Formula, System, Method, Remark, Result
Fe_6 cluster on β-Si₃N₄(101̄0) with 4.5 NH₂ and 4.5 NH groups per nm², "lowest-energy structure found, unreacted with the surface", rev-vdW-DF2, the same calculation in r2SCAN+rVV10 missed its lab check; rests on an intact structure that is metastable against reacting with the surface, fragmentation energy into adsorbed clusters of 4 and 2 atoms 3.27 eV; fragmentation energy into adsorbed clusters of 3 and 3 atoms 3.81 eV
Pd_6 on the (101) surface of α-cristobalite SiO₂ bearing 4.9 F atoms per nm², "lowest-energy structure found, unreacted with the surface", HSE06+D3(BJ)//r2SCAN+rVV10, the same calculation in r2SCAN+rVV10 missed its lab check; includes a change of depth between the clusters, fragmentation energy into adsorbed clusters of 4 and 2 atoms 2.47 eV
Mn_6 cluster on the clean RuAl(110) surface, "lowest-energy structure found, unreacted with the surface", GGA-PBEsol, "the same calculation in r2SCAN+rVV10 missed its lab check; a larger cell may hold a lower, longer shape", fragmentation energy into adsorbed clusters of 4 and 2 atoms 0.61 eV